DFT results

1. zinc solute at the Σ5 (310)[001] coincidence-site-lattice symmetric tilt boundary in bcc tungsten, one solute atom per 0.79 nm²: RPBE (remark: the same calculation in r2SCAN missed its lab check) segregation energy at the most stable site, relative to a substitutional site in bulk W (negative = favorable segregation) -0.52 eV